[transition-state theory on r²SCAN+rVV10] bare TiN(100) slab, MoCl5 adsorbed on a full inhibitor layer of benzaldehyde (bound by benzaldehyde → benzaldehyde*; 2.2 per nm²), less one molecule per cell,, in-plane cell area 1.78 nm², pressure of the gas 10 Pa (remark: not checked against measurements; the inhibitors move aside, over an unknown barrier; with estimated vibrations): base-10 logarithm of the equilibrium fractional coverage of the intact adsorbate at 400 °C, without reactions = 0.0
[transition-state theory on optB88-vdW//r²SCAN+rVV10] clean a-HfO2 surface, tricarbonyl(trimethylenemethane)ruthenium adsorbed on a full inhibitor layer of butanethiol (bound by BuSH → C4H9S* + H*; 0.8 per nm²), in-plane cell area 1.19 nm², pressure of the gas 10 Pa (remark: not checked against measurements; one patch of a glass that a learned potential made; with estimated vibrations): base-10 logarithm of the equilibrium fractional coverage of the intact adsorbate at 250 °C, without reactions = -1.5